{"formula": "BaPtSn", "sg": "P213", "xc": "r2SCAN meta-GGA", "B0 [GPa]": 57}
{"formula": "Y2BiO", "sg": "P4/nmm", "xc": "r²SCAN+rVV10", "B0 [GPa]": 89}
{"formula": "tungsten silicide (W3Si4)", "sg": "I4/mmm", "xc": "r2SCAN meta-GGA", "B0 [GPa]": 248}
{"formula": "lanthanum magnesium aluminum sulfide (La3MgAlS7)", "sg": "P63", "xc": "r2SCAN meta-GGA", "B0 [GPa]": 59}
{"formula": "intermetallic Cr3Rh7", "sg": "C2/m", "xc": "r2SCAN meta-GGA", "B0 [GPa]": 224}
{"formula": "calcium lanthanum platinum oxide (CaLa2PtO6)", "sg": "P21/c", "xc": "r²SCAN+rVV10", "B0 [GPa]": 157}
{"formula": "calcium magnesium silicide (CaMgSi)", "sg": "Pnma", "xc": "DFT (PBEsol)", "B0 [GPa]": 53}
{"formula": "intermetallic Ta8Os", "sg": "R-3", "xc": "r2SCAN meta-GGA", "B0 [GPa]": 222}
{"formula": "ZnAu2O4", "sg": "I41/amd", "xc": "r²SCAN+U+rVV10", "B0 [GPa]": 94}
{"formula": "PtGeS", "sg": "Pca21", "xc": "r2SCAN meta-GGA", "B0 [GPa]": 147}
{"formula": "intermetallic MgHf3Pt2", "sg": "Fd-3m", "xc": "r2SCAN meta-GGA", "B0 [GPa]": 120}
{"formula": "weberite-type Tb3NbO7", "xc": "r2SCAN meta-GGA", "B0 [GPa]": 151}